First-principles data

Q: What does r²SCAN give for a neutral O vacancy (site 2 of 5) in PbBAsO5 (P31) (24-atom cell)?
A: The largest displacement of a host atom is 0.428 Å.

Task: estimate the r²SCAN result for a neutral Va_O center (site 2 of 3) in La4Sr3O9 (R3) (cell size N_atoms = 32).
Answer: mean radial displacement of the defect's first coordination shell (positive outward) 0.157 Å and largest displacement of a host atom 0.840 Å